Formula & Space group & System & Method & Remark & Result \\
\hline
BeZnSnGeP4 & I-4 & (100) face, 5.4 Å film & r²SCAN & doubtful: it includes the strain energy of another functional's geometry & surface energy 1.08 J m-2 \\
CsScBr2Cl & Cmmm & neutral Sc vacancy, under +2.25% of biaxial strain in the (110) plane, 30-atom cell, from the pure elements & PBEsol & - & formation energy -0.81 eV \\
TiGeSi & Imm2 & - & vdW-DF-C09 & doubtful: it includes the strain energy of another functional's geometry & formation energy -0.38 eV per atom \\
MoCo & - & slab cut parallel to the (101) plane, about 8 Å thick ({111} on the underlying cubic axes) & PBEsol & - & work function 5.06 eV \\
CoCu & P-6m2 & - & MEAM (force field) & - & atomic volume 11.6 A^3/atom \\
Ir4Pt & I4/m & (110) surface, 12.9 Å film & LDA & doubtful: it includes the strain energy of another functional's geometry & surface energy 3.76 J m-2 \\
ZnSnN2 & P-6m2 & (11-20) surface, 3.7 Å film & PBE & - & computed band gap E_g 0.00 eV \\
ZrTiN2 & R-3m & neutral antisite Zr on the Ti sublattice, 28-atom cell & BLYP & - & average DOS within approximately ±0.4 eV of the Fermi level 0.400 states/eV per atom \\